Formula, Functional, Remark, "ETS − EIS, with the adsorbed reactant as initial state [eV]"
H-elimination step cyclo[CH(CH2CH3)CH2CH2CH2CH2]* → cyclo[C(CH2CH3)CH2CH2CH2CH2]* + H* on an Ru(10-11) slab, RPBE//rev-vdW-DF2, "the reactant is unbound in this method, so this means little", 1.03
the reaction Mo(OH)Cl4* → MoOCl4* + H* on Mo(111), rev-vdW-DF2, "this method missed its lab check; only an estimate, as no saddle converged; a reactant or product has no intact minimum; further bonds break past the saddle", 1.29